Al₁₆Gd₁₂La₄O₄₇ (Pm)
functional: r²SCAN
magnetization M: 0.00 μ_B/atom